Computed values

cesium hexafluorostannate(IV) (P-3m1)
functional: r2SCAN meta-GGA
bulk modulus: 25 GPa

MgZr₂N₃ (magnesium zirconium nitride) (Cmmm)
functional: r2SCAN meta-GGA
bulk modulus: 234 GPa

K₂HgCdSb₂ (potassium mercury cadmium antimonide) (P-6m2)
functional: r²SCAN+rVV10
bulk modulus: 26 GPa

AlCrV₂O₈ (aluminum chromium vanadium oxide) (C2/m)
functional: r²SCAN+U
bulk modulus: 167 GPa

Sr₄BiSbTe (I2₁2₁2₁)
functional: r²SCAN+rVV10
bulk modulus: 35 GPa

ErCuO₂ (erbium copper oxide) (P2/c)
functional: r²SCAN+U
bulk modulus: 137 GPa

LaNiO2 (P4/mmm)
functional: r²SCAN+U
bulk modulus: 155 GPa

TiSiSe (P4/nmm)
functional: r²SCAN+rVV10
bulk modulus: 96 GPa

Cs₃Mg₃TaW₃O₁₆ (R3c)
functional: r²SCAN+U
bulk modulus: 21 GPa

Na₄Tl₄Al₆Si₆O₂₄BrF (P2)
functional: r2SCAN meta-GGA
bulk modulus: 56 GPa

Sr₂CdBi₂ intermetallic (Cmc2₁)
functional: r²SCAN+rVV10
bulk modulus: 31 GPa

BeAl₂Se₄ (beryllium aluminum selenide) (I-42m)
functional: r²SCAN+rVV10
bulk modulus: 55 GPa

Na4Ca4Mn8Sn3Sb5 (Pmm2)
functional: r2SCAN meta-GGA
bulk modulus: 42 GPa

Ge₂SbAs₃ (Pbam)
functional: r²SCAN+rVV10
bulk modulus: 28 GPa

dicesium dimolybdate (Cc)
functional: r²SCAN+U
bulk modulus: 13 GPa

Fe₃Pd₂ intermetallic (I4/mmm)
functional: r2SCAN meta-GGA
bulk modulus: 171 GPa